a-LaScO₃–silicon interface
functional: dielectric-dependent PBE0
remark: a learned potential made the glass; this method failed its lab check
theoretical insulator gap: 5.457 eV

a-Sc₀.₈Si₀.₂O₁.₆–1L tungsten disulfide interface
functional: dielectric-dependent PBE0
remark: a learned potential made the glass; this method failed its lab check
theoretical insulator gap: 6.485 eV

a-LaTaO₄–4H-SiC interface
functional: dielectric-dependent PBE0
remark: a learned potential made the glass
theoretical insulator gap: 5.797 eV

a-Y₀.₆Lu₀.₄O₁.₅–gallium phosphide interface
functional: dielectric-dependent PBE0
remark: a learned potential made the glass; this method failed its lab check
theoretical insulator gap: 5.428 eV

a-Y₀.₆Si₀.₄O₁.₇–4H-SiC interface
functional: dielectric-dependent PBE0
remark: a learned potential made the glass
theoretical insulator gap: 6.907 eV

a-Zr₀.₆Ti₀.₄O₂–gallium nitride interface
functional: dielectric-dependent PBE0
remark: a learned potential made the glass
theoretical insulator gap: 4.989 eV

a-Hf₀.₆Al₀.₄O₁.₈–indium phosphide interface
functional: dielectric-dependent PBE0
remark: a learned potential made the glass; this method failed its lab check
theoretical insulator gap: 6.582 eV

a-Nd₀.₇Hf₀.₃O₁.₆₅–gallium nitride interface
functional: dielectric-dependent PBE0
remark: a learned potential made the glass; 4f levels left out
theoretical insulator gap: 5.420 eV

a-Nb₀.₆Ti₀.₄O₂.₃–4H-SiC interface
functional: dielectric-dependent PBE0
remark: a learned potential made the glass
theoretical insulator gap: 4.871 eV

amorphous Ti0.8Al0.2O1.63N0.18 on GaN
functional: dielectric-dependent PBE0
remark: a learned potential made the glass
theoretical insulator gap: 4.287 eV

a-Si₀.₆Be₀.₄O₁.₆–gallium nitride interface
functional: dielectric-dependent PBE0
remark: a learned potential made the glass
theoretical insulator gap: 9.268 eV

a-Zr₀.₈Hf₀.₂O₁.₄₅N₀.₃₆–SiGe interface
functional: dielectric-dependent PBE0
remark: a learned potential made the glass; this method failed its lab check
theoretical insulator gap: 4.455 eV